First-principles data

r²SCAN + spin-orbit coupling predicts that Cs3Pb2CdBr9 (P-3m1, trigonal) has a valence spin splitting of 0.00 meV, a valence spin splitting coefficient α of 0.00 eV Å, a conduction spin splitting of 0.00 meV and a conduction spin splitting coefficient α of 0.00 eV Å.
r²SCAN + spin-orbit coupling predicts that BaSbO3 (C2/m, monoclinic) has a valence spin splitting of 0.00 meV, a valence spin splitting coefficient α of 0.00 eV Å, a conduction spin splitting of 0.00 meV and a conduction spin splitting coefficient α of 0.00 eV Å.
r²SCAN + spin-orbit coupling gives Rb2AuBr7 (I4/mmm, tetragonal) a valence spin splitting of 0.00 meV, a valence spin splitting coefficient α of 0.00 eV Å, a conduction spin splitting of 0.00 meV and a conduction spin splitting coefficient α of 0.00 eV Å.
r²SCAN + spin-orbit coupling gives Rb4Pb9 (P2_1/m, monoclinic) a valence spin splitting of 0.00 meV, a valence spin splitting coefficient α of 0.00 eV Å, a conduction spin splitting of 0.00 meV and a conduction spin splitting coefficient α of 0.00 eV Å.
r²SCAN + spin-orbit coupling gives BaCd2O3 (Pmmn, orthorhombic) a valence spin splitting of 0.00 meV, a valence spin splitting coefficient α of 0.00 eV Å, a conduction spin splitting of 0.00 meV and a conduction spin splitting coefficient α of 0.00 eV Å.
r²SCAN + spin-orbit coupling predicts that Li3TaO4 (C2/m) has a valence spin splitting of 0.00 meV, a valence spin splitting coefficient α of 0.00 eV Å, a conduction spin splitting of 0.00 meV and a conduction spin splitting coefficient α of 0.00 eV Å.
r²SCAN + spin-orbit coupling gives BaTeF6 (P21/c) a valence spin splitting of 0.00 meV, a valence spin splitting coefficient α of 0.00 eV Å, a conduction spin splitting of 0.00 meV and a conduction spin splitting coefficient α of 0.00 eV Å.
r²SCAN + spin-orbit coupling predicts that PbVO2(PO4) (P2_1/c, monoclinic) has a valence spin splitting of 0.00 meV, a valence spin splitting coefficient α of 0.00 eV Å, a conduction spin splitting of 0.00 meV and a conduction spin splitting coefficient α of 0.00 eV Å.
r²SCAN + spin-orbit coupling predicts that BaBiAtO6 (P312, trigonal) has a valence spin splitting of 5 meV and a conduction spin splitting of 0.00 meV.
r²SCAN + spin-orbit coupling predicts that RbBrF2 (P63/mmc) has a valence spin splitting of 0.00 meV, a valence spin splitting coefficient α of 0.00 eV Å, a conduction spin splitting of 0.00 meV and a conduction spin splitting coefficient α of 0.00 eV Å.
r²SCAN + spin-orbit coupling predicts that K3Al2(PO4)3 (Pna21) has a valence spin splitting of 0.00 meV and a conduction spin splitting of 0.00 meV.
r²SCAN + spin-orbit coupling gives Cs2Li3I5 (C2/m) a valence spin splitting of 0.00 meV, a valence spin splitting coefficient α of 0.00 eV Å, a conduction spin splitting of 0.00 meV and a conduction spin splitting coefficient α of 0.00 eV Å.
r²SCAN + spin-orbit coupling gives Sr5Ga2P6 (Pbam, orthorhombic) a valence spin splitting of 0.00 meV, a valence spin splitting coefficient α of 0.00 eV Å, a conduction spin splitting of 0.00 meV and a conduction spin splitting coefficient α of 0.00 eV Å.
r²SCAN + spin-orbit coupling gives Li6CaBr8 (Fm-3m, cubic) a valence spin splitting of 0.00 meV, a valence spin splitting coefficient α of 0.00 eV Å, a conduction spin splitting of 0.00 meV and a conduction spin splitting coefficient α of 0.00 eV Å.
r²SCAN + spin-orbit coupling predicts that SrZr(AsO4)2 (P-3m1) has a valence spin splitting of 0.00 meV, a valence spin splitting coefficient α of 0.00 eV Å, a conduction spin splitting of 0.00 meV and a conduction spin splitting coefficient α of 0.00 eV Å.
r²SCAN + spin-orbit coupling gives ordered Ga0.25Al0.75N (Pmn2_1, orthorhombic) a valence spin splitting of 0.00 meV and a conduction spin splitting of 0.00 meV.